| formula | symmetry | system | theory | remark | surface energy σ [J m⁻²] |
|---|---|---|---|---|---|
| FeCu2Al4 | I4/mmm | (101) surface plane, t_film = 7.6 Å | r2SCAN+rVV10 | - | 1.86 |
| PdNi2B | Cmcm | (010) surface, 8.3 Å film | DFT (PBEsol) | - | 2.07 |
| Ti4NbRu5 | P4/mmm | (110) surface plane, t_film = 6.5 Å | BLYP | doubtful: it includes the strain energy of another functional's geometry | 1.94 |
| Ti6TaIn5 | Cmmm | (010) surface plane, t_film = 19.7 Å | DFT (PBEsol) | - | 1.41 |
| BaCu2Sb2Se6 | P-1 | (010) surface plane, t_film = 13.6 Å | DFT (PBEsol) | - | 0.10 |
| Ti2WAl | P4/mmm | (110) surface, 11.4 Å film | rMS-RPBEl | doubtful: it includes the strain energy of another functional's geometry | 2.33 |
| purple plague (AuAl2) | - | (311) surface plane, t_film = 5.4 Å | vdW-DF2 | doubtful: it includes the strain energy of another functional's geometry | 0.91 |
| Mn5ZnGa4 | P4/mmm | (101) surface plane, t_film = 7.9 Å | hybrid DFT (HSE06) | doubtful: it includes the strain energy of another functional's geometry | 0.98 |
| NiAlNO | P4/nmm | (100) surface, 3.5 Å film | DFT (r2SCAN) | - | 0.90 |
| Pt3O4 (platinum(II,IV) oxide) | Pm-3n | (111) surface plane, t_film = 4.8 Å | HSE03 | doubtful: it includes the strain energy of another functional's geometry | 1.91 |
| AuSn2Sb | R-3m | (11-20) surface plane, t_film = 8.4 Å | HISS | doubtful: it includes the strain energy of another functional's geometry | 0.49 |
| Pd3AuSn6 | R-3m | (11-20) surface plane, t_film = 8.8 Å | hybrid DFT (HSE06) | doubtful: it includes the strain energy of another functional's geometry | 0.71 |
| ordered LaIn0.5Ga0.5 | P4/mmm | (110) surface plane, t_film = 5.4 Å | hybrid DFT (HSE06) | doubtful: it includes the strain energy of another functional's geometry | 0.83 |
| GaAlN2 | Pna21 | (100) surface, 8.2 Å film | LAK | doubtful: it includes the strain energy of another functional's geometry | 2.12 |
| Sc5Al3 | I4/mmm | (100) surface plane, t_film = 10.9 Å | hybrid DFT (HSE06) | doubtful: it includes the strain energy of another functional's geometry | 1.32 |
| LaIrSn | P-62m | (10-10) surface plane, t_film = 6.4 Å | DFT (r2SCAN) | - | 1.12 |